Within r2SCAN with HSE06 band edges, Ni_Zr in barium zirconate [I4/mcm, no. 140] (at the defect's most favorable μ limit) (remark: further charges may be stable) is found to have a defect formation energy at the valence band maximum (q = +2) of -0.01 eV, a defect formation energy at the valence band maximum (q = +1) of 1.61 eV, a defect formation energy at the valence band maximum (q = 0) of 1.67 eV, a defect formation energy at the valence band maximum (q = -1) of 3.38 eV, a defect formation energy at the valence band maximum (q = -2) of 5.03 eV and a defect formation energy at the valence band maximum (q = -3) of 10.35 eV.
Li_Mg in MgHg3S4 [P-43m, no. 215] (at the defect's most favorable μ limit) was studied in r2SCAN+rVV10 with HSE06 band edges (remark: further charges may be stable), where its defect formation energy at the valence band maximum (q = +1) equals 0.32 eV and its defect formation energy at the valence band maximum (q = -1) equals 1.05 eV.
V_Fe in niobium iron antimonide half-Heusler (at the defect's most favorable μ limit) was studied in r2SCAN with HSE06 band edges (remark: further charges may be stable), where its defect formation energy at the valence band maximum (q = +2) equals 0.08 eV, its defect formation energy at the valence band maximum (q = +1) equals 1.33 eV and its defect formation energy at the valence band maximum (q = 0) equals 2.59 eV.
Within r2SCAN with HSE06 band edges, Sb_Ge in Y3CuGeS7 [P6_3, no. 173] (at the defect's most favorable μ limit) is found to have a defect formation energy at the valence band maximum (q = +1) of -0.14 eV, a defect formation energy at the valence band maximum (q = 0) of 1.45 eV and a defect formation energy at the valence band maximum (q = -1) of 3.21 eV.